Simulation summary

Calculations on Zr₅PdBi₃ (space group P6₃/mcm) with r2SCAN yield an atomic volume of 22.3 Å3/atom. Calculations on ZrTaSi₂As₂ (space group P4mm) with r2SCAN yield a density of states at the Fermi level with spin-orbit coupling of 0.25 per eV per atom. Calculations on CaCrF6 (space group Fm-3m) with r2SCAN+U yield a local magnetic moment on Cr of 1.63 μ_B. With r2SCAN with spin–orbit coupling, we obtain for Li₅MnBr₈ (space group Cmmm) an anisotropy constant K of 0.22 MJ/m³ and a magnetic anisotropy ΔE of 0.45 meV per magnetic atom. With r2SCAN, we obtain for BiHfNbO₆ (space group P4₂nm) an atomic volume of 13.5 Å3/atom. With r2SCAN+U, we obtain for quadruple perovskite NaMn₇O₁₂ (space group Im3̄) a zz component of the Na electric-field-gradient tensor in its principal axis system of 0.00 ×10²¹ V/m², a zz component of the O electric-field-gradient tensor in its principal axis system of -9.06 ×10²¹ V/m², a quadrupole asymmetry parameter for oxygen of 0.62, a size of the O NMR quadrupolar coupling C_Q of 5.61 MHz and a highest ν_NQR(O) of 1.58 MHz. Calculations on K2PbCdCl6 (space group P4mm) with HSE06 yield a computed band gap of 3.36 eV. Calculations on LiMg₂AlS₄ (space group Pmn2₁) with r2SCAN yield a number of electrons in occupied 3p states per Al atom of 1.6, a number of electrons in occupied 3p states per S atom of 5.2 and a normalized first moment of the occupied S 3p projected density of states about the VBM of -1.38 eV. Calculations on NaSrPuCl₆ (space group P3̄1c) with r2SCAN+rVV10 yield a heat of formation of -2.52 eV/atom. With r2SCAN+U, we obtain for EuAgAs (space group P6₃/mmc) an average spin moment per Eu atom including induced moments of 6.99 μ_B. With r2SCAN, we obtain for ScCd₇ (space group Cmcm) an average Bader charge of Sc of 1.43 e and an average Bader charge of Cd of -0.20 e. With HSE06, we obtain for CoMnCrO₄ (space group P4₁22) a computed direct gap E_g^dir of 1.86 eV. With r2SCAN, we obtain for Ag₇Au₄Sb (space group C2/m) a computed electronic band gap E_g with SOC included of 0.00 eV. Calculations on Cs₂ThCl₆ (space group P3̄m1) with r2SCAN+rVV10 shifted to the HSE06 gap yield a direct-transition absorption onset at α = 1 × 10⁴ cm⁻¹ of 6.53 eV, a computed absorption edge offset above E_g of 0.19 eV, a direct-transition absorption onset at α = 10 × 10⁴ cm⁻¹ of 6.58 eV, an absorption coefficient at 589 nm from direct transitions of 0.00 per μm and an ideal solar cell efficiency for a 0.5 μm thick absorber with direct absorption only of 0.0 %. With r2SCAN, we obtain for Pd₅In₂Al (space group Pbam) a ρλ along the worst axis of 20.4 ×10⁻¹⁶ Ω m². With r2SCAN, we obtain for Fe₂Rh₄GaAl (space group P4/mmm) a plasma energy of 4.40 eV, an RMS Fermi velocity of 3.12 ×10⁵ m/s, a ρ·λ of 15.1 ×10⁻¹⁶ Ω m², a smallest intraband plasma frequency of 4.29 eV, an ω_p,max of 4.45 eV and a product of bulk resistivity and mean free path (ρ_0λ) along the optimal axis of 13.9 ×10⁻¹⁶ Ω m². With r2SCAN+rVV10, we obtain for C₆H₂₈As₄N₂O₂₀Zn₄ (space group P1̄) a hole effective mass along a direction 11° from [11̄0] of 9.0 mₑ and a hole effective mass along a direction 22° from [110] of 10 mₑ. Calculations on Nb₂Ni₃Cu (space group P6₃/mmc) with r2SCAN yield a computed band gap of 0.00 eV. Calculations on Nb₂RhAu (space group P4/mmm) with r2SCAN yield an elastic stiffness C11 of 283 GPa, an elastic stiffness C12 of 214 GPa, an elastic stiffness C13 of 154 GPa, an elastic stiffness C33 of 369 GPa, an elastic stiffness C44 of 135 GPa and an elastic stiffness C66 of 153 GPa. Calculations on Na5CoO2Te (space group P4/mmm) with r2SCAN yield a highest spin moment in any atom-centred sphere of 1.68 μ_B. Calculations on Ti₄NbC₄ (space group I4/m) with r2SCAN yield a size of the Nb NMR quadrupolar coupling C_Q of 184 MHz, a highest ν_NQR(Nb) of 30.7 MHz, a zz component of the C electric-field-gradient tensor in its principal axis system of -0.56 ×10²¹ V/m² and a quadrupole asymmetry parameter for carbon of 0.15. With r2SCAN, we obtain for Ba₂SrSbO₆ (space group Fm3̄m) a number of electrons in occupied 5p states per Ba atom of 5.9, an E_F-referenced center of mass of the occupied Ba 5p partial DOS of -11.10 eV, a number of electrons in occupied 5s states per Sb atom of 0.6, an E_F-referenced center of mass of the occupied Sb 5s partial DOS of -6.72 eV, a number of electrons in occupied 5p states per Sb atom of 1.0 and an E_F-referenced center of mass of the occupied Sb 5p partial DOS of -3.63 eV. With r2SCAN, we obtain for Sr₂Au₂In₃ (space group C2/m) an atomic volume of 26.4 Å3/atom. Calculations on Rb₂NaTiOF₅ (space group I4mm) with r2SCAN yield an electron effective mass for density of states calculations of 20 mₑ, an effective density of states in the conduction band at room temperature of 2.3e+21 per cm³, an energy separation between the two lowest conduction bands of 0.73 eV, an effective mass of holes of 6.9 mₑ, a density-of-states mass m_d* for holes of 11 mₑ and a 300 K effective density of valence-band states N_V of 9.1e+20 per cm³. Calculations on Y4CTe3 (space group Cmmm) with r2SCAN+rVV10 yield an atomic volume of 25.9 Å3/atom. With r2SCAN+rVV10 shifted to the HSE06 gap, we obtain for HoI₂Cl (space group C2/m) a refractive index extrapolated to infinite wavelength of 1.96, an electronic contribution to the dielectric constant of 3.83, a refractive index at 589 nm of 2.02, a birefringence in the long-wavelength limit of 0.097, a Δn at 589 nm of 0.117 and an Abbe number (ν_d) of 20. Calculations on V₆O₅F₁₉ (space group P1) with r2SCAN+U+rVV10 yield an electron effective mass parallel to the layers of 6.0 mₑ, an electron effective mass for density of states calculations of 15 mₑ, an effective density of states in the conduction band at room temperature of 1.4e+21 per cm³, a spacing of the two lowest conduction bands in the spin channel of the CBM of 0.00 eV, an effective mass of holes of 28 mₑ and an in-plane effective mass of holes of 19 mₑ. Calculations on Sr₄Cu₂WMoO₁₂ (space group P4/m) with r2SCAN yield a VB1–VB2 splitting in the spin channel of the VBM of 0.03 eV. With r2SCAN, we obtain for Sr₂In₃Sn (space group Cm) a dip position in the reflection spectrum of 690 nm and a reflectivity at the bottom of the spectral dip of 51 %. Calculations on TaNbCrMn (space group P4mm) with r2SCAN yield a number of electrons in occupied 3d states per Mn atom of 5.9 and an E_F-referenced center of mass of the occupied Mn 3d partial DOS of -1.71 eV. Calculations on Sr₂Zn₃Al₄Si (space group P4̄m2) with r2SCAN yield a density ρ of 4.12 g/cm³. Calculations on RbMnScF6 (space group P312) with r2SCAN+U yield a number of electrons in occupied 4p states per Rb atom of 6.0, a normalized first moment of the occupied Rb 4p projected density of states about the VBM of -8.85 eV, a number of electrons in occupied 3d states per Mn atom of 5.1, a normalized first moment of the occupied Mn 3d projected density of states about the VBM of -1.57 eV, a number of electrons in occupied 3d states per Sc atom of 1.0 and a normalized first moment of the occupied Sc 3d projected density of states about the VBM of -4.61 eV.